First-principles data

formula  space group  method  hole mass (along c) [m_e]  hole mass (along b) [m_e]  hole mass (along a) [m_e]
Al2TiO5  Cmc21  r²SCAN  1.6  2.6  5.9